Simulation summary

Formula, Symmetry, Theory, Ca 3d partial density of states at the Fermi level per eV per Ca atom, Ge 4s partial density of states at the Fermi level per eV per Ge atom, Ge 4p partial density of states at the Fermi level per eV per Ge atom, Si 3p partial density of states at the Fermi level per eV per Si atom
Ca3 Ge3 Si1, "C2/m, no. 12", DFT (r2SCAN), 0.37, 0.024, 0.32, 0.14